Calculated properties

* tetragonal LiCuHgSnS4 (I-4, tetragonal): HSE06 ΔHf -0.63 eV atom⁻¹
* Hf2Ge (I4/mcm), -3% biaxial strain in the (001) plane, other dimensions held: MN15-L D(E) averaged from about 0.2 eV below to about 0.2 eV above EF 0.390 states/eV per atom
* rhombohedral Tl2CdPbBr6 (R3, rhombohedral): MS0 electron band mass 0.40 m0
* orthorhombic Sc2AgGa3 (Pmm2, orthorhombic), at 16 GPa: vdW-DF3-opt1 D(E) averaged from about 0.2 eV below to about 0.2 eV above EF 0.539 states/eV per atom
* orthorhombic ZrNbTi2N4 (Pmm2, orthorhombic): r²SCAN electrical resistivity at 300 K 34.3 uOhm cm
* monoclinic Ag5Sn (C2, monoclinic): r²SCAN cell length a 8.908 Å, unit-cell edge length b 5.104 Å, c-axis length 5.683 Å, crystallographic density Dx 9.984 g/cm^3, mean nearest-neighbour (NN) spacing 2.931 Å, conventional unit-cell parameter β 122.1 deg
* TaMo5 (P-3m1): r²SCAN c-axis resistivity–mean free path product 7.335 10⁻¹⁶ Ω m²
* tetragonal GaAl2N3 (I4/mmm, tetragonal), -0.8% biaxial strain in the (001) plane: r²SCAN strain energy 1.657 meV atom⁻¹, average in-plane stress (tensile positive) -3.842 GPa